1. Zn2InAl3O8 (Cm, No. 8), (010) biaxial strain, ε = -4.5%: PBE0+D3(BJ) calculated minimum direct energy gap 4.846 eV
2. ScGaAl2N4 (P-42m, No. 111): PBE formation enthalpy -1.1 eV atom⁻¹
3. TaNbP2O10 (Pm, No. 6): PBEsol directional harmonic mean hole mass ⟨1/m_h*⟩⁻¹ 2.304 m_e
4. La2NiAl7 (I41md, No. 109): PBE magnetic moment per atom 0.0 μB per atom
5. Co2Si (I4/mmm, No. 139): PBEsol formation enthalpy -0.4 eV atom⁻¹; vs observed: Co2Si (Pnma): formation enthalpy -27.6 kcal/mol (298 K, listed as formation energy)
6. WAl2B2 (Imm2, No. 44): PBE+rVV10L (remark: doubtful: it includes the strain energy of another functional's geometry) formation enthalpy 0.1 eV atom⁻¹
7. In5Ga3Se5S3 (Pm): PBE+D3(BJ) formation enthalpy -0.5 eV atom⁻¹
8. PbGeP2 (R3m, No. 160): PBE+D3(BJ) a 3.820 Å, unit-cell parameter c 25.59 Å, density 5.264 g cm⁻³, avg. NN distance r_NN 2.411 Å
9. Ag3Cu3Sb2 (Pmm2): RPBE (remark: doubtful: it includes the strain energy of another functional's geometry) formation enthalpy 0.2 eV atom⁻¹
10. InAlAsSb (P3m1, No. 156): PBE+D3(BJ) single-crystal elastic constant C44 20.99 GPa, Poisson's ratio from the Hill-averaged bulk and shear moduli 0.287, H_V (empirical estimate) 4.015 GPa, longitudinal sound velocity v_l (polycrystalline) 4.281 km/s, transverse wave speed c_T in a polycrystalline solid 2.341 km/s, Debye temperature from elastic constants 253.1 K
11. RuIrNi2Al5 (Pmm2, No. 25): PET-OMat-S (machine-learned potential) (remark: without LO-TO splitting) highest phonon wavenumber at q = 0 (without LO–TO splitting) 393 cm-1
12. wurtzite HgTe, +1.5% biaxial strain in (11-20), no Poisson relaxation: LDA lowest q = 0 optical phonon frequency ν_opt (minus sign if imaginary) 20.73 cm-1
13. Sn2GeMgO4, 2D sheet, +0.8% uniaxial strain along the shortest lattice vector: r2SCAN+rVV10 (remark: doubtful) E_vac − E_VBM 4.8 eV
14. Bi2SeTe2 (Cm): PBE+D3(BJ) density 8.102 g cm⁻³, avg. NN distance r_NN 2.923 Å, a 15.35 Å, cell length b 4.223 Å, unit-cell parameter c 9.534 Å, interaxial angle β in the conventional cell 93.70 degrees; vs observed: Bi2SeTe2 (kawazulite, R-3m): density 8.08 g/cm³ (calculated from X-ray cell)
15. TiCo2Ta (P4/mmm, No. 123), shear strain of +3.6% between the [001] and [110] directions: PBEsol magnetic moment per atom 0.0 μB per atom
16. InAuS3 (Cc, No. 9), (001) biaxial strain, ε = -1.5%: PET-OMAD-S (machine-learned potential) strain-induced change in total energy 1.564 meV atom⁻¹, average in-plane stress (σ_xx + σ_yy)/2 (tensile > 0) -0.725 GPa